{"formula": "hydrolysis TS of the Sc-N bond in the ScN cluster model ScF2(H2O)-NHSc(OH)2(H2O), solvated in water", "case": "3 further explicit waters, in pure water, hydrolysis; at this point: Sc-N breaks and H transfer", "xc": "ωB97M-V/SMD//B3LYP-D4", "Wiberg bond order (WBO) of the scandium–nitrogen bond to the leaving group": 0.12, "IAO atomic charge at the Sc centre [e]": 1.44, "net atomic charge of the leaving N from IAO population analysis [e]": -1.01}
{"formula": "aqueous Sc–N cleavage intermediate of ScF2(H2O)-NHSc(OH)2(H2O) (cluster model for ScN) with F⁻ as the attacking species", "case": "3 further explicit waters, etchant at 1 mol/L, a path on which the metal first binds the new group; at this point: with the bond whole and a new group other than water on the metal", "xc": "ωB97M-V/SMD//B3LYP-D4", "Wiberg bond order (WBO) of the scandium–nitrogen bond to the leaving group": 0.38, "IAO atomic charge at the Sc centre [e]": 1.41, "net atomic charge of the leaving N from IAO population analysis [e]": -1.04}